First-principles data

amorphous InGaZnO4 (cooled at 3 K/ps), O atom (bonded to 2 In and 1 Ga at 1.87 to 2.19 Å), defect-free, quenched sample 5 by r²SCAN (remark: such values missed their lab check; a learned potential made the glass) → quadrupole coupling C_Q of ¹⁷O 5.68 MHz, field-gradient asymmetry η 0.35